Simulation summary

ZnO in the P63mc structure containing 5.9×10²⁰ molybdenum impurities per cubic centimeter on 1.39% of the zinc lattice positions, non-SOC calculation, ordered array of charge-neutral dopants, undoped r2SCAN cell parameters, dopant point group 3m; TASK on r2SCAN geometries (remark: not checked against measurements); E − E_VBM of the second-lowest majority-spin Mo d level in the conduction band, band average 3.60 eV; onset of the second-lowest majority-spin Mo d-derived conduction-band level above the VBM 3.33 eV; E_top(second-lowest Mo d level, majority spin, in CB) − E_VBM 4.11 eV; filling of the second-lowest majority-spin Mo d level in the conduction band 0.0 %; Mo site projection of the second-lowest spin-majority Mo d-derived conduction-band state 52 %